{"formula": "tetragonal SrPrCrO4", "sg": "No. 107", "xc": "r2SCAN+U", "density [g/cm³]": 6.22, "energy above competing phases [meV/atom]": -21}